Simulation summary

revTPSS run on Au2KPO4 (I-42m) finished: density of states within about 0.2 eV of the Fermi level = 0.098 states/eV per atom
r2SCAN+SOC run on AlAuSc2 (P4/mmm), same cell size and shape as Sc2AuIn finished: density of states within about 0.2 eV of the Fermi level = 0.570 states/eV per atom, mean Fermi velocity = 4.325 10⁵ m/s
GGA-PBEsol run on CoAu5 (P4/mmm) finished: density of states within about 0.2 eV of the Fermi level = 0.719 states/eV per atom, spin polarisation near the Fermi level = -64.66 %, largest spin moment on one atom = 1.785 μB, magnetocrystalline anisotropy (positive for an easy axis) = 0.038 meV/atom, magnetocrystalline anisotropy per volume (positive for an easy axis) = 0.379 MJ/m³, orbital moment of the most magnetic element = 0.059 μB
r²SCAN run on Bi4AuPd5 (Immm), 8 GPa finished: density of states within about 0.2 eV of the Fermi level = 0.407 states/eV per atom